Crystal, Space group, Case, Functional, VBM depth below vacuum [eV]
tetragonal SnPb3Te4(1 1 1), P4/mmm, "SnTe-terminated, with PbTe beneath, from the bulk band edges", r2SCAN+rVV10, 4.29
monoclinic GaNa3S3(1 0 -2), P2_1/c, "Na-terminated, with Na beneath, from the bulk band edges", HSE, 5.22
SrLa2IrO6, P21/c, "(010) surface, ending in O over O and LaO, from the bulk band edges", HSE, 4.26
trigonal ZnBaO2(01-12), P3_121, "O-terminated, with O and Zn beneath, from the bulk band edges", r²SCAN, 5.07
monoclinic SrP2O6(0 1 1), P2_1/c, "terminated by a half layer of O, with O, PO, a half layer of O and O beneath, from the bulk band edges", HSE, 10.64
monoclinic V3Ga2MgO8(0 0 1), C2/m, "Mg-terminated, with Ga beneath, from the bulk band edges", r²SCAN, 3.65
rhombohedral RbIO3(11-20), R3m, "O-terminated, with RbIO beneath, from the bulk band edges", HSE, 6.68
tetragonal Hf2SrBaO6(1 1 0), I-42m, "BaSrO2-terminated, with O beneath, from the bulk band edges", r²SCAN, 4.17